scandium niobium oxide (ScNb₃O₆) in P6₃22 / r²SCAN / modulus of rigidity: 115 GPa / Young's modulus (Y): 286 GPa
LaTcO5 in I41/amd / r²SCAN / calculated Kane energy parameter of the lowest vertical band-to-band transition: 0.00 eV
Zn₃AsP in I4₁/acd / r2SCAN+rVV10 / formation energy per atom: -0.2 eV atom⁻¹
Ca2Pd6H in Fm-3m / r²SCAN / density: 8.62 g/cc / E_hull (compound itself excluded from the hull): 31 meV per atom / crystal binding energy relative to isolated atoms: 3.99 eV atom⁻¹ / density of states at the Fermi energy: 0.36 per eV per atom
NdCoC2 in Amm2 / r²SCAN / r2SCAN resistivity of a square wire of width 8 nm at 300 K: 89.1 uOhm cm
praseodymium tungsten nitride (PrWN₃) in Pna2₁ / r2SCANh (remark: 4f moments left out) / magnetic moment per atom: 0.0 μB per atom
titanium vanadium oxide (Ti₄V₂O₁₃) in C2/c / r2SCAN+rVV10 / K0: 181 GPa
hafnium titanium oxide (HfTiO₄) in P2/c / r²SCAN / total (electronic + ionic) dielectric constant: 38; vs experiment: HfTiO4 (Pbcn): static permittivity = 33.3 (ceramic, quenched (high) form)